formula & space group & case & functional & remark & result \\
\hline
monoclinic ZrO$_{2}$ & - & H$_\text{i}$–Y$_\text{Zr}$ complex, charge -1, spin 1/2, about C1 symmetry, nucleus: Zr with 7 O at 2.03 to 2.29 Å, 3.32 Å from the atom with the most spin & PBEsol on HSE06 geometries & not checked against measurements; this charge is never the stable one & quadrupole coupling eQVzz/h of ⁹¹Zr -21.1 MHz \\
HfZrO$_{4}$ & Pc & Y$_\text{Hf}$–Sc$_\text{Hf}$ complex, polar orthorhombic phase, Hf and Zr in alternate (001) planes, charge -1, spin 1/2, about C1 symmetry, nucleus: Zr with 7 O at 2.04 to 2.24 Å, 2.14 Å from the atom with the most spin & PBEsol on HSE06 geometries & this charge is never the stable one & quadrupole coupling eQVzz/h of ⁹¹Zr 16.9 MHz; net spin on the atom (in its Voronoi cell) -0.007 electrons \\